Formula; Symmetry; Method; Result
NaLi3S2; Pmn2_1; DFT-HSE06; calculated direct gap E_g^dir 4.77 eV
RbTaB2O6; Cm; DFT-HSE06; "calculated direct gap E_g^dir 5.53 eV; bandgap calculated with spin–orbit coupling (SOC) 5.12 eV"